Formula	Symmetry	Case	Theory	Remark	Result
single He atom inserted into amorphous Ti42Si8N50	-	one cell, highest-energy saddle of the lowest-barrier percolating path, nearby atoms: Ti 1.96 Å, N 2.17 Å, N 2.25 Å, ZPE omitted	RPBE on rescaled r²SCAN geometries	not checked against measurements; a cell of the glass isn't fully settled; the settled glass's own saddles weren't calculated, which makes the barrier unsure; a most stable site has a host atom moved to another place, and a lower one may have been missed; for H in metallic glasses such barriers are mostly above the measured ones; a learned potential made the glass	activation energy of diffusion 1.53 eV
α-cristobalite SiO2(101) with 4.9 single silanols per nm²	-	band of the O-H stretch of hydrogen-bonded OH bonded to Si (one mode per cell) at the reacting site after the step O-SiMe3* + ZrCl4 → O-ZrCl3* + SiMe3Cl (earlier: SiMe3(NMe2) binds at O-H and loses NMe2 as HNMe2), 1.6 nm² cell	rev-vdW-DF2	the product may have lower forms	mean length of the stretching bonds 0.982 Å
Al2O3 on the cation-terminated In0.5Ga0.5As(001) surface	-	O atom (bonded to 1 Al at 1.80 Å, 1 Ga at 2.00 Å and 1 In at 2.14 Å; 5.0 Å from the defect's centre; 0.1 Å into the amorphous Al2O3 from the interface) at an O vacancy (charge 0; at the interface) in a stack	HSE06	one small model of the interface; the alloy is an ordered stand-in; includes a wider rearrangement of the stack; its carriers may lie in a trap of the stack's own; atoms move off their sites	intrinsic-atomic-orbital (IAO) charge of O (ground state) -0.83 e
VAl3	I4/mmm	D022 structure, in tension along [100], other stresses relaxed	r2SCAN	run without spin, though a magnetic state lies lower at the highest stress; past the first instability in r2SCAN	transverse strain (along [010], at 13.8% tensile strain) -6.1 %; transverse strain (along [010], at 15% tensile strain) -7.2 %; transverse strain (along [010], at 15.6% tensile strain) -7.7 %; transverse strain (along [010], at 16.2% tensile strain) -9.8 %; transverse strain (along [010], at 17.5% tensile strain) -19.5 %
Si nitride Si-N scission by NH3 (Si(NHSiH3)3-NH2 cluster, aqueous phase)	-	3 additional explicit H₂O, etchant at 1 mol L⁻¹, associative reaction path	PBE0-D3(BJ)/SMD//B3LYP-D4	this method missed its lab check	Gibbs energy of the third intermediate relative to the separated reactants (adduct, 25 °C) 63.0 kJ/mol; Gibbs energy of the fourth transition state relative to the separated reactants (Si-N breaks, 25 °C) 71.7 kJ/mol; Gibbs energy of the product complex relative to the separated reactants (25 °C) 10.8 kJ/mol
Ta2N	P-31m	Br hopping between interstitial positions, parallel to the (001) plane, where diffusion is fastest, p(Br2) = 1 bar, dilute limit, compound formation neglected	PBEsol + harmonic transition-state theory on rescaled r²SCAN geometries and vibrations	not checked against measurements; the lowest interstitial has a host atom off its site, which may take a high barrier to reach; in the undisturbed crystal it would dissolve less, bind to vacancies more strongly and perhaps move faster; the small cell strains the interstitial, raising its energy; the small cell strains the saddle, raising its energy; reaching this path from the most stable site may cost more	log10 of the permeability in atoms/(m s) (100 °C) -89.8; log10 of the permeability in atoms/(m s) (400 °C) -42.5; log10 of the permeability in atoms/(m s) (800 °C) -20.5
the reaction CH3OH* → CH2OH* + H* on Ru(10-15) precovered with 8.9 O per nm²	-	1.35 nm² cell	r²SCAN+rVV10//rev-vdW-DF2	not checked against measurements; the search may have missed a lower arrangement of the layer	reaction energy (each species adsorbed separately) 0.51 eV
adsorbate-free anatase TiO2(101)	-	ordered monolayer of the thiol C7H8S (R-SH → RS* + H*, R = benzyl, H* on a surface anion)	optB88-vdW on rev-vdW-DF2 geometries	not checked against measurements; a small difference, which magnifies errors; at one density or more, protons moved, so the layer isn't quite the equation's product	reaction energy per added molecule (on going from 2.58 to 3.45 per nm², negative if favourable) -1.3 eV; reaction energy per added molecule (on going from 3.45 to 5.17 per nm², negative if favourable) -0.7 eV
a shorted capacitor of polar (Pca21) ZrO2 (001) between Mo(110) electrodes	-	8 cation planes thick, bcc Mo strained to fit the film, abrupt single-domain model, polarization counted from cubic fluorite, with 1/2 O removed and 1/2 F added for each outermost cation at its top interface, at the bottom electrode	PBEsol with a finer k-mesh on r²SCAN+rVV10 geometries	the same calculation in r2SCAN+rVV10 missed its lab check; includes any change in the interface's bonding	change in the electron barrier on polarization switching (pointing away from the electrode minus toward it) 0.00 eV
Rh	Fm-3m	randomly distributed substitutional Sn on Rh sites, 2.9 defects per 100 lattice sites	PBEsol	-	density of states at the Fermi level 1.2 states/(eV atom)
bare monoclinic HfO2(-111)	-	one impact of a neutral 50 eV Ar atom, incident at 30° from the normal, on a line that passes 0.55 Å from Hf 1.2 Å below the top and 1.68 Å from O 0.6 Å below the top, slab at 0 K, depths below the host's highest atom, negative above it	r²SCAN molecular dynamics	one trajectory, not a mean	kinetic energy of the slab (at 0.8 fs) 0.00 eV; kinetic energy of the slab (at 5 fs) 0.00 eV; kinetic energy of the slab (at 9.2 fs) 0.00 eV; kinetic energy of the slab (at 13.4 fs) 0.01 eV; kinetic energy of the slab (at 17.7 fs) 0.16 eV; kinetic energy of the slab (at 22.9 fs) 5.70 eV
Ga7AlAs8	F-43m	point defect F_As, ordered alloy, 16e, local environment 1Al+3Ga, average bond 2.45 Å	r2SCAN	-	Bader charge of the F atom (defect charge +2) -0.92 e; Bader charge of the F atom (defect charge 0) -0.94 e
the product complex of the gas-phase protolysis Ru(MeCp)2 + HI → Ru(MeCp)I + MeCpH	-	singlet; MeCpH: 1-methylcyclopentadiene	r²SCAN-D4//ωB97X-D3(BJ)	not checked against measurements	enthalpy at 298 K relative to the separated reactants -2.2 kJ/mol
4H-SiC	-	(B_C + V_C) complex, both defects at cubic (k) sites of the C sublattice, net magnetic moment 1 μB when the charge is 0 and 0 μB when it is -1	r²SCAN + one-dimensional multiphonon theory with HSE06 coupling	from an extrapolated curve; other routes probably dominate; such values missed their lab check badly, and real capture can be far faster	direct multiphonon capture cross-section at 300 K (hole capture at charge -1) 8.9e-18 cm²
beta-Si3N4	P63/m	point defect Au_i, charge state +1, free-carrier scattering neglected, defect concentration 1 × 10²⁰ cm⁻³, directionally averaged	PBEsol (partly with r²SCAN force constants) + T-matrix and Boltzmann transport	the same calculation in r2SCAN missed its lab check on dopants that give free carriers; the defect's scattering is probably a little low; this method makes the pure crystal's conductivity far too high	lattice thermal conductivity at 300 K (free paths limited by boundaries to 20 nm) 21.0 W/(m K); lattice thermal conductivity at 300 K (free paths limited by boundaries to 100 nm) 47.1 W/(m K); lattice thermal conductivity at 300 K (free paths limited by boundaries to 1000 nm) 77.9 W/(m K)
GaP (110) surface, no adsorbates	-	etch step CF3I(g) → CF2 (on 1 Ga) + F (on 1 Ga) + I (on 1 P) (CF3I breaking its C-I bond), A = 1.25 nm² per surface cell	r²SCAN+rVV10	-	Bader charge of the reacting C atom at the transition state 1.47 e; Bader charge of the reacting I atom at the transition state 0.04 e
Mg substituting for Al at the coincidence interface of Al-terminated θ-CuAl2(001) with two sheets of graphene	-	one solute atom per 1.08 nm², matched at 3:20 surface cells, rotated by 15°, graphene strained by 3.5% and -0.4%	r²SCAN+rVV10	the same calculation in r2SCAN missed its lab check; an idealized interface, with no sites tried inside the graphene	Rice-Wang change in the work of separation per solute atom (negative if embrittling) (solute on the graphene fracture surface) 2.76 eV; change in the work of separation per area (solute on the graphene fracture surface) 0.41 J/m²
layered hexagonal (held flat) GaN with Zn on 8.33% of the cation sites and Zr on 8.33% of the cation sites	-	clamped to the wurtzite phase's (0001) plane at +2% biaxial strain, one quasi-random Ga40Zn4Zr4N48 cell	PBEsol	not checked against measurements	energy relative to the wurtzite film 337.2 meV per formula unit
an SnS-type monolayer of PbSe	-	relaxed from a polar start	PBEsol	not checked against measurements; it has no polar well	valence band maximum relative to the vacuum above -4.415 eV; conduction band minimum relative to the vacuum above -3.270 eV
reactant complex of the gas-phase oxidative addition Cu(acac) + SiH2Cl2 → Cu(SiH2Cl)(acac)Cl	-	singlet; acac: acetylacetonate	PBE0-D3(BJ)//ωB97X-D3(BJ)	not checked against measurements	enthalpy at 298 K relative to the separated reactants -71.1 kJ/mol
clean (-111) surface of ZrO2 in the monoclinic phase	-	band of the Mo-Cl stretch of Cl bonded to Mo (one mode per cell) at the reacting site after the step MoO2Cl2 → MoO2Cl* + Cl*, A_cell = 1.3 nm²	r²SCAN+rVV10	such values missed their lab check in r2SCAN+rVV10; the product may have lower forms	harmonic wavenumber 411 cm-1
RuO(ads) → Ru(ads) + O(ads) on mixed Al/Ru-terminated RuAl(110)	-	-	rev-vdW-DF2	this method missed its lab check	activation barrier from the adsorbed reactant 0.23 eV
polar orthorhombic (Pca21) ZrO2 with Ba on 6.25% of the cation sites and W on 6.25% of the cation sites	-	stress-free, one quasi-random Zr28Ba2W2O64 cell, uniform polarization reversal with the polar and spacer layers swapping roles	HSE06 on r²SCAN+rVV10 geometries	-	calculated band gap (at the transition state) 4.05 eV
Ti2AlN	P63/mmc	In on Al's site	RPBE on r²SCAN geometries	not checked against measurements	solution energy (against bulk In and bulk Al) 0.56 eV